First-principles data

We ran SOGGA on Co3Al2Ge2 in Immm and found that its density of states N(E) averaged over approximately E_F ± 0.2 eV is 0.477 states/eV per atom.

We ran GGA-PBEsol on Sn₂ZrHfO₈ in C2, No. 5 and found that its ΔH_f is -2.6 eV atom⁻¹.

We ran SevenNet-l3i5 (machine-learned potential) on D019 SnNi₃ ((10-10)-plane biaxial strain: -0.8%) (remark: without LO-TO splitting) and found that its highest Γ-point phonon frequency is 267 cm⁻¹.

We ran mBJ on BaO₃ in Aea2, No. 41 and found that its hole eff. mass (directional harmonic avg.) is 3.247 m_e.

When Zn₄CdSe₅ in R3m, No. 160 ((0001) plane strained biaxially by -2.25%, remaining dimensions unchanged) is calculated with GGA-PBEsol, the strain energy is 11.12 meV atom⁻¹ and the avg. in-plane stress (+ = tension) is -3.546 GPa.

When RbLiGeF6 in P312 (+2.4% shear strain between [0001] and [1-100]) is calculated with GGA-PBEsol, the ε_s is 5.

When IrSr₂H₅ in I4mm, No. 107 is calculated with vdW-DF-C09, the average volume per atom is 13 Å³ per atom.

When V5Al in Cmmm is calculated with WC, the computed VBM–CBM gap is 0.0 eV.